crystal  case  functional  remark  result
the reaction CH3OH* → CH3O* + H* on Ru(0001) precovered with 1.3 (EtCp) per nm²  1.59 nm² cell  RPBE//rev-vdW-DF2  not checked against measurements  reaction energy (each species adsorbed separately) -0.05 eV
the reaction HCOOH* → COOH* + H* on Mo(110)  -  RPBE//rev-vdW-DF2  not checked against measurements  reaction energy (each species adsorbed separately) -0.51 eV
cleavage of adsorbed SiHI2 into adsorbed SiI2 and one H adatom on the Si-terminated (021) face of TiSi2 in the C49 structure (lattice constants ordered a < c < b)  -  rev-vdW-DF2  not checked against measurements; the surface itself rearranges; an adsorbate has partly split  reaction energy (each species adsorbed separately) -0.12 eV
(2×1) Si(100) with one hydrogen atom chemisorbed on each atom of the surface dimers  etch step (*Si)2(*SiH)SiF + HF(g) + H2O(g) → (*Si)2SiF2 + *SiH2 + H2O(g) (HF breaking the Si-Si dimer bond, with H2O as the proton's relay; doped with As; As in place of a subsurface Si, two bonds from the site), supercell cross-section 1.18 nm²  r2SCAN+rVV10  not checked against measurements; a state is metallic, and so sensitive to the k-mesh; for very heavy doping, and the dopant's effect is uncertain by about 0.1 eV  reaction energy (from the separated reactants to the separated products) -1.46 eV; reaction energy (from the separated reactants to the adsorbed products, before desorption) -1.69 eV; desorption energy of the gaseous product 0.23 eV
CH3CC(O)CCHCHC + O → CH2CC(O)CCHCHC + OH reaction with all species adsorbed on Ir(111)  -  rev-vdW-DF2  not checked against measurements  reaction energy (each species adsorbed separately) 0.02 eV
reaction Si2Cl6* → 2 SiCl3* on Si-terminated hexagonal MoSi2(10-11)  -  optB88-vdW//rev-vdW-DF2  not checked against measurements  reaction energy (each species adsorbed separately) -0.78 eV
reaction Al(CH3)(Cp)* → Al(Cp)* + CH3* on Al/Co-terminated CoAl(110)  -  optB88-vdW//rev-vdW-DF2  this method puts whole depositions too far uphill  reaction energy (each species adsorbed separately) 0.21 eV
SrO termination of the clean tetragonal SrTiO3(001) surface  etch step Br2(g) → Br (on 1 O and 2 Sr) + Br (on 2 Sr) (Br2 breaking its Br-Br bond), 1.21 nm^2 surface supercell  HSE06-D3(BJ)//r2SCAN+rVV10  not checked against measurements  reaction energy (from the separated reactants to the product) -2.05 eV
clean (110) surface of tungsten  reaction SiH3(NSi2H6) → SiH2(NSi2H6)* + H*, simulation cell cross-section 1.13 nm²  rev-vdW-DF2//r2SCAN+rVV10  not checked against measurements  reaction energy (from the separated reactants to the adsorbed products) -6.37 eV
SiClN(CH3)2* → N(CH3)2* + SiCl* on Ni/Si-terminated NiSi(111)  -  optB88-vdW//rev-vdW-DF2  not checked against measurements; the surface itself rearranges  reaction energy (each species adsorbed separately) -0.30 eV
AlH2F* -> AlHF* + H* on γ-TiAl(110) with Al termination  -  r2SCAN+rVV10//rev-vdW-DF2  this method puts whole depositions too far uphill; a bond is so stretched that an adsorbate may be little more than its pieces; the slab's lower magnetic state isn't used  reaction energy (each species adsorbed separately) -0.40 eV
*CH2CCH → *CHCCH + *H on CoSi2(111) (Si-terminated)  -  optB88-vdW//rev-vdW-DF2  not checked against measurements  reaction energy (each species adsorbed separately) 0.50 eV
native oxide of tungsten, modeled as amorphous WO3 with 4.1 OH per nm²  reaction SiMe3(NMe2) → SiMe3* + NMe2* (SiMe3(NMe2) = (dimethylamino)trimethylsilane), simulation cell cross-section 1.46 nm²  r2SCAN+rVV10  not checked against measurements; one patch of a glass that a learned potential made  reaction energy (from the separated reactants to the adsorbed products, with the surface annealed) -1.22 eV
amorphous SiO2 with 4.1 OH/nm²  reaction [C2H3O2]* + Ru(EtCp)(NC4H4) → EtCp* + [C2H3O2]Ru(NC4H4) (Ru(EtCp)(NC4H4) = (ethylcyclopentadienyl)(pyrrolyl)ruthenium) at a full inhibitor layer of acetic acid (bound by AcOH + OH* → C2H3O2* + H2O; 3.4 per nm²), simulation cell cross-section 1.45 nm²  rev-vdW-DF2//r2SCAN+rVV10  not checked against measurements; one patch of a glass that a learned potential made; the by-product is still bonded; the slab has a lower form  reaction energy (from the separated reactants to an intermediate that still holds the by-product) 1.64 eV
CCHCHCHCHO + O → CCHCHCHCO + OH reaction with all species adsorbed on Rh(211)  -  rev-vdW-DF2  not checked against measurements  reaction energy (each species adsorbed separately) -0.40 eV
bare a-HfO2  reaction [C2H6N]* + MoO2Cl2 → Cl* + [C2H6N]MoO2Cl at a full inhibitor layer of (dimethylamino)trimethylsilane (bound by SiMe3(NMe2) → SiC3H9* + C2H6N*; 0.8 per nm²), simulation cell cross-section 1.19 nm²  HSE06-D3(BJ)//r2SCAN+rVV10  not checked against measurements; one patch of a glass that a learned potential made  reaction energy (from the separated reactants to the separated products) -0.81 eV
amorphous InGaZnO4 with 6.9 OH/nm²  reaction O-H* + O-GaMe2* → (O)2GaMe* + CH4 (later ligand exchange; following O-H* + GaMe3 → O-GaMe2* + CH4; the grafted Ga is bonded to two O of the surface), periodic surface cell, 1.16 nm²  r2SCAN+rVV10  not checked against measurements; one patch of a glass that a learned potential made  reaction energy (to the separated products, at the best site found) 0.33 eV
amorphous Si3N4 with 4.3×10¹⁴ cm⁻² NH2 and 4.3×10¹⁴ cm⁻² NH  reaction Hf(NMe2)4 → HfC8H24N4* (in which the surface's N-Si bond parts; Hf(NMe2)4 = tetrakis(dimethylamido)hafnium), simulation cell cross-section 1.16 nm²  rev-vdW-DF2//r2SCAN+rVV10  not checked against measurements; its edge-sharing tetrahedra may be unusually reactive; one patch of a glass that a learned potential made; other bonds change too; the slab has a lower form  reaction energy (from the separated reactants to the adsorbed products, with the surface annealed) -1.85 eV
FSG dielectric (SiOF) with [F] = 7 at.% (Si36F8O68)  reaction Si-F + NH3 → Si-NH2 + HF of one molecule with one Si-F bond, minimum over the sampled bonds of this type  rev-vdW-DF2 on r2SCAN+rVV10 geometries  the same calculation in r2SCAN+rVV10 missed its lab check on reaction energies; the glass is a bond-switching model  reaction energy (from the free gas and the empty glass, with the by-product removed to the gas, negative if favourable) 0.64 eV
TiN(111), with a full layer of F in the places of the next N  reaction F* + H2 → H* + HF, 0.93 nm² cell  RPBE//r2SCAN+rVV10  not checked against measurements; the gaseous product is hardly bound there  reaction energy (from the separated reactants to the adsorbed products) 1.91 eV
the reaction Si3H8* + Br* → SiH3SiH2SiH2* + HBr* on Si-terminated ZrSi2(021) (axes c < a < b)  -  r2SCAN+rVV10//rev-vdW-DF2  not checked against measurements; a pose with a barely broken bond is lower  reaction energy (each species adsorbed separately) 0.63 eV
amorphous TiO2 with 4.1 OH/nm²  reaction O-[C5H13O2Si]* + Hf(NMe2)4 → O-Hf(NMe2)3* + [C5H13O2Si]NMe2* (Hf(NMe2)4 = tetrakis(dimethylamido)hafnium) at a full inhibitor layer of trimethoxy(propyl)silane (bound by Si(nPr)(OMe)3 + H* → SiC5H13O2* + CH4O; 2.0 per nm²), less one molecule per cell,, simulation cell cross-section 1.46 nm²  r2SCAN+rVV10  not checked against measurements; one patch of a glass that a learned potential made; other bonds change too  reaction energy (from the separated reactants to the adsorbed products) -0.63 eV
Mo(NH)F4* → MoNF4* + H* on the Mo/N-terminated β-Mo2N(001) surface  -  optB88-vdW//rev-vdW-DF2  this method puts whole depositions too far uphill  reaction energy (each species adsorbed separately) 0.22 eV
reaction ring-C6* → chain-C6* on Al/Rh-terminated RhAl(110)  chain-C6: a chain of bare carbon atoms, ring-C6: a ring of bare carbon atoms  r2SCAN+rVV10//rev-vdW-DF2  not checked against measurements  reaction energy (each species adsorbed separately) -1.64 eV
clean (0001) surface of cobalt  reaction AlMe2(OiPr) → AlMe(OiPr)* + Me* (AlMe2(OiPr) = isopropoxodimethylaluminium), simulation cell cross-section 0.84 nm²  optB88-vdW//r2SCAN+rVV10  not checked against measurements  reaction energy (from the separated reactants to the adsorbed products) -1.92 eV
clean (111) surface of copper  reaction Ru(EtCp)2 → Ru(EtCp)* + EtCp* (Ru(EtCp)2 = bis(ethylcyclopentadienyl)ruthenium), simulation cell cross-section 0.88 nm²  RPBE//r2SCAN+rVV10  not checked against measurements  reaction energy (from the separated reactants to the adsorbed products) 2.35 eV